First-principles data

crystal  symmetry  functional  result
LiZn2BS4  Pna21  hybrid DFT (HSE06)  calculated least direct gap 3.90 eV; density 3.32 g/cm³; energy above competing phases 33 meV/atom
trigonal K₃SbH₂  P3₁  r2SCAN+rVV10  calculated least direct gap 2.22 eV
triclinic Rb₅Sc₅In₈O₂₁  P1  r2SCANh  calculated least direct gap 3.23 eV; calculated band gap with spin-orbit coupling 2.90 eV; density 5.31 g/cm³; energy above competing phases 52 meV/atom
cubic HfNb₂O₇  Pa-3  hybrid DFT (HSE06)  calculated least direct gap 5.32 eV
rhombohedral ScAl(BO₃)₂  R-3  hybrid DFT (HSE06)  calculated least direct gap 6.76 eV; density 3.53 g/cm³; energy above competing phases 14 meV/atom
monoclinic NaAl₅ON₅H  C2/m  DFT (r2SCAN)  calculated least direct gap 3.95 eV
tetragonal ZnBeGe₂N₄  I-4  hybrid DFT (HSE06)  calculated least direct gap 3.86 eV; calculated band gap with spin-orbit coupling 3.86 eV
orthorhombic Hf₂TaO₂N₃  Cmcm  hybrid DFT (HSE06)  calculated least direct gap 3.04 eV; calculated band gap with spin-orbit coupling 3.05 eV; density 9.44 g/cm³; energy above competing phases 9 meV/atom